Crystal  Case  Functional  Remark  Result
aqueous cleavage of the Si-O bond of Si-OH at a bridgehead of the cage Si(OSiH2O)3SiH (a cluster model of SiO2) by water (helped by H3PO4)  3 additional explicit H₂O, etchant at 1 mol L⁻¹, associative reaction path  ωB97M-V/SMD//B3LYP-D4  this method missed its lab check  activation free energy at 25 °C (largest rise from the reactants or any earlier minimum) 79.4 kJ/mol; log10 of the per-bond transition state theory rate in s⁻¹ at 25 °C in 1 M etchant -1.1; dilute-limit log k at 25 °C (k = second-order Eyring rate constant per bond in M⁻¹ s⁻¹) -1.1
clean silicon (100) surface with p(2×2) dimer buckling  band of the Si-Si stretch of Si bonded to three C and Si (mixed with the motion of the slab's own bonds; one mode per cell) at the reacting site after the step SiMe3(NMe2) → SiMe3* + NMe2*, computational cell 1.2 nm² in area  r2SCAN+rVV10  not checked against measurements; the product may have lower forms  IR intensity per cell from the dynamic dipole normal to the surface 0.1 km/mol
α-cristobalite SiO$_2$(101) with 4.9 Q³ silanols/nm²  surface O atom (bonded to Si, and to V of the adsorbate; 0.3 Å below the adsorbate-free surface's top heavy atom) beside the adsorbed product of the step O-VCl3* + NH3 → O-VCl2(NH2)* + HCl (earlier: VCl4 binds at O-H and loses Cl as HCl), surface concentration Γ = 0.61 nm⁻²  r2SCAN ΔSCF on r2SCAN+rVV10 geometries  its lab check passed, but had no case like this; the product may have lower forms  O 1s binding energy (referenced to the vacuum level of the adsorbate-free surface, calibrated to one measured line) 537.34 eV; ΔBE(O 1s) vs. the substrate peak -0.63 eV; initial-state O 1s chemical shift referenced to the substrate signal 0.34 eV; O 1s final-state shift vs. the substrate line -0.97 eV
sapphire (alumina)  tantalum incorporated on the aluminum sublattice, net magnetization 2 μB (q = 0), 3 μB (q = -1)  DD-r2SCAN  -  transition level ε(−1/0) measured from the VBM 7.81 eV; transition level ε(−1/0) measured down from the CBM 2.34 eV
clean MgO(100) slab  C atom (bonded to 3 F and C; C-F 1.32 to 1.37 Å, C-C 1.54 Å) of intact adsorbed hexafluoroacetylacetone (enol), surface concentration Γ = 0.71 nm⁻²  PBEsol ΔSCF on r2SCAN+rVV10 geometries  not checked against measurements; at best metastable, as a reacted form is lower; a bond of the surface opens; less sure, as electrons probably drifted into a level that the hole pulls down  C 1s BE shift relative to the C site in gaseous H(hfac) with bonds to 3 F and C and heavy-atom neighbors at 1.32, 1.34, 1.35 and 1.54 Å -1.92 eV
H/Ge(100)-(2×1) (1 ML, one H per dimer atom)  Al atom (in C4H10AlO; bonded to O and C, and to Ge of the surface) of the adsorbed product of the step Ge-H* + AlMe2(OiPr) → Ge-AlMe(OiPr)* + CH4, surface concentration Γ = 0.78 nm⁻²  r2SCAN+rVV10  the product may have lower forms  bond distance R(Al–O) 1.69 angstrom; bond distance R(Al–C) 1.94 angstrom; r(Al_ads–Ge_surf) 2.46 angstrom; height along the surface normal, measured from the adsorbate-free slab's topmost heavy atom 2.3 angstrom
fluorinated β-Ga$_2$O$_3$(010) with 11.6 F/nm²  ligand transfer F* + PCl3 → Cl* + PFCl2, which hands Cl to a top Ga atom (originally bonded to 3 F and 2 O), periodic surface cell, 1.37 nm² in area  HSE06-D3(BJ)//r2SCAN+rVV10  r2SCAN+rVV10 missed its lab check on barriers; a more strongly bound state lies off this path; the surface is metastable, as it has a lower form  overall activation barrier including product desorption (maximum energy increase from any state to a subsequent one) 0.62 eV
Zr-O bond breaking by H$_3$PO$_4$(aq) in ZrO$_2$ modeled as a Zr(OH)$_2$F-OZr(OH)$_3$ cluster  microsolvated by 3 extra waters, 1 mol/L etchant, metal binds the entering ligand first  LC-ωPBE-D3(BJ)/SMD//B3LYP-D4  this method missed its lab check; the metal has fewer neighbors than in many solids, so may react far more easily than its film; the metal may hold too few waters; ωB97M-V's barriers on metals are below measured ones; forms with a further bridge, which can be much lower, were left out  overall free-energy barrier ΔG‡ (25 °C, largest climb from the reactants or any earlier minimum, even an off-pathway one) 47.6 kJ/mol; log10 of the per-bond transition state theory rate in s⁻¹ at 25 °C in 1 M etchant 4.4